First-principles data

rev-vdW-DF2//r2SCAN+rVV10 run on fluorinated β-Ga2O3(010), θ(F) = 11.6 nm⁻², ligand transfer F* + SiCl4 → Cl* + SiFCl3, which hands Cl to a top Ga atom (originally bonded to 3 F and 2 O), 1.37 nm² cell (remark: not checked against measurements; the ligand ends on another atom; the surface is metastable, as it has a lower form) finished: ΔE_reaction, most strongly bound state found to noninteracting products = 0.52 eV
r2SCAN+rVV10//rev-vdW-DF2 run on reaction Al(N(CH3)2)(acac)* → Al(acac)* + N(CH3)2* on Al/Cu-terminated η2-CuAl(001) (axes b < c < a), acac: acetylacetonate (remark: this method puts whole depositions too far uphill) finished: reaction energy with each species adsorbed separately = 0.91 eV